Cl8Cs4NaRb3 (R-3m) was studied in r2SCAN+rVV10 shifted to the HSE06 gap, where its refractive index extrapolated to infinite wavelength equals 1.57, its ion-clamped dielectric constant equals 2.47, its refractive index n (λ = 589 nm) equals 1.59, its long-wavelength Δn equals 0.002, its refractive-index anisotropy at 589 nm equals 0.002 and its Abbe number V_d equals 48.
Within DFT (r2SCAN), AgAl4Pt3Sr2 (P-4m2) is found to have a shear elastic modulus of 25.0 GPa, a tensile modulus of 69.1 GPa, a Poisson's ratio of 0.38, a theoretical density of 8.03 g/cm3, a bulk modulus of 96.5 GPa and an A^U of 0.81.
Within r2SCAN+rVV10, La4NBrCl4 (C2/m) is found to have a formation energy per atom of -2.23 eV/atom.
As4BeSi2Zn (I-4) was studied in hybrid DFT (HSE06), where its calculated minimum direct band gap equals 1.76 eV, its calculated energy gap including spin-orbit interaction equals 1.65 eV and its calculated lowest direct bandgap including spin-orbit interaction equals 1.65 eV.